Computed values

[r2SCAN+U] FeMoO3 in P-1, triclinic: bulk modulus = 153 GPa
[r2SCAN meta-GGA] Rh3SnGe2 in P-62m, hexagonal, no spin: enthalpy of formation = -0.48 eV per atom
[r2SCANh] CsCdAuTe2 in Cccm, orthorhombic: ion-clamped dielectric constant = 5.42, frequency of the lowest-lying optic mode at the zone centre = 21 cm⁻¹, top of the phonon spectrum at Γ with the LO–TO correction applied = 196 cm⁻¹
[r2SCAN meta-GGA] CaOs4B4 in P42/n, tetragonal: density = 12.37 g/cm^3, energy above the lowest-energy combination of other phases = 16 meV atom⁻¹, cohesive energy Ec = 6.91 eV per atom, total density of states (TDOS) at EF = 0.69 per eV per atom